Simulation summary

compound & system & theory & remark & carbon 1s ionisation energy referred to the adsorbate-free surface's vacuum level after calibration against a single measured line [eV] \\
\hline
amorphous SiO2 with a surface Si-CH3 density of 4.1 nm⁻² & C atom (in a molecule with no bond to the surface; bonded to 2 H, O and C; one of 3 alike) of intact adsorbed (3-aminopropyl)triethoxysilane, at a coverage of 0.69/nm² & PBEsol ΔSCF on r2SCAN+rVV10 geometries & its lab check passed, but had no case like this; one small patch, and a learned potential made the glass & 291.52 \\